second transition state of Mo-O bond rupture in the wet etching of MoO3 by aqueous HF2⁻ (cluster model MoO2(OH)-OMoO2OH), no further explicit waters, etchant at 1 mol/L, a path on which the metal first binds the new group; at this point: Mo-F forms, Mo-O breaks and H transfer by ωB97M-V/SMD//B3LYP-D4 => Wiberg bond index of the Mo–O bond to the leaving group 0.18, IAO net charge q(Mo) of the central atom 1.92 e, IAO charge on the leaving O -0.74 e, Mo-F Wiberg bond order (forming bond) 0.15
first TS of the aqueous MoO2(OH)-OMoO2OH + HF reaction (Mo-O bond breaking, cluster model of MoO3), 6 further explicit waters, etchant at 1 mol/L, a path on which the metal first binds the new group; at this point: Mo-F forms and H transfer by ωB97M-V/SMD//B3LYP-D4 => Wiberg bond index of the Mo–O bond to the leaving group 0.81, IAO net charge q(Mo) of the central atom 1.89 e, IAO charge on the leaving O -0.80 e, Mo-F Wiberg bond order (forming bond) 0.07